First-principles data

1. ZnIn2SnO6 (space group R3): mBJ strong-absorption onset (α = 10 μm⁻¹) 4.610 eV, reflectance at 589 nm 8.788 %, refractive index n (λ = 589 nm) 1.843, extinction coefficient k at 589 nm 0.000, refractive index n (λ = 193 nm) 2.018, extinction coefficient k at 193 nm 0.405
2. BaHfAs2O8 (space group P-3m1): DD-RSH-CAM strong-absorption onset (α = 10 μm⁻¹) 8.972 eV, reflectance at 589 nm 5.683 %, refractive index n (λ = 589 nm) 1.626, extinction coefficient k at 589 nm 0.000, refractive index n (λ = 193 nm) 1.766, extinction coefficient k at 193 nm 0.000
3. MgCdZnSe3 (space group P63mc): evGW0@r²SCAN strong-absorption onset (α = 10 μm⁻¹) 3.809 eV, reflectance at 589 nm 16.98 %, refractive index n (λ = 589 nm) 2.401, extinction coefficient k at 589 nm 0.000, refractive index n (λ = 193 nm) 2.413, extinction coefficient k at 193 nm 1.475
4. trigonal Ba3As2S8 (space group P-3m1, #164), (0001) biaxial strain, ε = -0.75%: r2SCAN strong-absorption onset (α = 10 μm⁻¹) 3.386 eV, reflectance at 589 nm 19.36 %, refractive index n (λ = 589 nm) 2.569, extinction coefficient k at 589 nm 0.063, refractive index n (λ = 193 nm) 2.395, extinction coefficient k at 193 nm 1.760